Computed values

At the DFT-r2SCAN level, MnCa2As2 (Cmc2_1) shows a volume of 24.4 Å³ per atom.

According to r2SCAN + SOC, negative charge carriers (e⁻) in Hf3GeO8 (P-43m) has a Seebeck coefficient at 300 K (doping 1e+18 per cm³) of -617 μV/K, a Seebeck coefficient at 300 K (doping 1e+19 per cm³) of -419 μV/K, a Seebeck coefficient at 300 K (doping 1e+20 per cm³) of -228 μV/K and a Seebeck coefficient at 300 K (doping 1e+21 per cm³) of -78 μV/K.

At the DFT-r2SCAN level, ordered Mg0.5Hg0.5S (P-4m2) shows a vibrational free energy (50 K) of 35 meV/atom, a vibrational free energy (100 K) of 30 meV/atom, a vibrational free energy (200 K) of 9 meV/atom, a vibrational free energy (298 K) of -22 meV/atom, a vibrational free energy (600 K) of -159 meV/atom and a vibrational free energy (1000 K) of -400 meV/atom.

At the DFT-r2SCAN level, Rh(SO4)F (P-1) shows an electronic permittivity of 4.58, an ionic permittivity of 2.38, a refractive index of 2.14, a birefringence of 0.173, a reflectance below the gap of 0.132 and an electronic polarisability of 10.6 Å³ per formula unit.

According to HSE06 + SOC, positive charge carriers (holes) in AlIn2Sb3 (I-4m2) has a highest power factor over relaxation time (300 K) of 4.6 ×10¹⁰ W/(m K² s), a highest power factor over relaxation time (600 K) of 14 ×10¹⁰ W/(m K² s) and a highest power factor over relaxation time (900 K) of 28 ×10¹⁰ W/(m K² s).

According to DFT-r2SCAN, sillimanite (Al2SiO5) (Pnma) (at T = 600 K) has a median speed (heat carriers along the best direction) of 3.6 km/s and a median lifetime (heat carriers along the best direction) of 2.9 ps.

According to DFT-r2SCAN, Sc2CaBaF10 (I4/mmm) (at T = 300 K) has a lattice thermal conductivity (a) of 2.2 W/(m K), a lattice thermal conductivity (b) of 2.2 W/(m K) and a lattice thermal conductivity (c) of 1.9 W/(m K).

According to DFT-r2SCAN, Se2S (C2) (remark: signs depend on the cell's orientation) has a second-harmonic coefficient (d16) of 121 pm/V, a second-harmonic coefficient (d22) of -44.7 pm/V, a second-harmonic coefficient (d23) of 27.7 pm/V and a second-harmonic coefficient (d14) of 9.20 pm/V.

At the DFT-r2SCAN level, the inner-shell 4f electrons of Hf atoms in ordered Hf2.5Zr0.5Ru2 (P4/mmm) (reference: hafnium, in space group 194) shows a binding energy from the Fermi level of 14.32 eV, a binding energy shift of 0.12 eV, an initial state part of the shift of -0.13 eV and a screening part of the shift of 0.25 eV.

According to DFT-r2SCAN, FeGa2Se4 (P-42m) has a mean phonon frequency (Fe) of 178 cm-1, a mean phonon frequency (Ga) of 173 cm-1 and a mean phonon frequency (Se) of 151 cm-1.

According to DFT-r2SCAN, aluminum antimonate (Cmmm) (at T = 300 K) has a cubic forces at classical thermal displacements percent of harmonic of 11, a four phonon percent of heat carrying phonons scattering of 3 and a tunnelling percent of conductivity of 1.

At the r2SCAN+rVV10 level, ammonium aluminium borohydride (Fddd) shows a mean on site force constant (N) of 1036 N/m, a mean on site force constant (H) of 168 N/m, a mean on site force constant (Al) of 235 N/m and a mean on site force constant (B) of 510 N/m.